When oxygen interstitial in low-density a-InGaZnO4 with a density of 5.53 g cm⁻³ (at a site where it rests at charge 0 as a peroxide ion, with O bonded to Ga at 1.87 Å, Zn at 1.95 Å, and O bonded to Zn at 1.96 Å, Zn at 2.19 Å) is calculated with r²SCAN (remark: a learned potential made the glass; not checked against measurements, and a related check on crystals missed; a single hole may be bound too weakly; one site in one model; includes a lasting rearrangement of the glass; the holes would rather be in the valence band), the U_eff is 0.79 eV.